Q: What does PET-MAD-S 1.6 (machine-learned potential) give for As4 Cu1 Hf2 [P-4m2] (remark: without LO-TO splitting)?
A: The highest phonon wavenumber at q = 0 (without LO–TO splitting) is 247 cm⁻¹.

Task: estimate the GGA-PBEsol result for Fe1 Zn12 [Im-3] (remark: without LO-TO splitting).
Answer: highest phonon wavenumber at q = 0 (without LO–TO splitting) 236 cm⁻¹

Q: What does MACE-MPA-0 (machine-learned potential) give for Au3 Cu1 Sc4 [P4/mmm] (remark: without LO-TO splitting)?
A: The highest phonon wavenumber at q = 0 (without LO–TO splitting) is 197 cm⁻¹.

Task: estimate the PET-OMat-S (machine-learned potential) result for Co6 Mn1 V1 [P-6m2] (remark: without LO-TO splitting).
Answer: highest phonon wavenumber at q = 0 (without LO–TO splitting) 298 cm⁻¹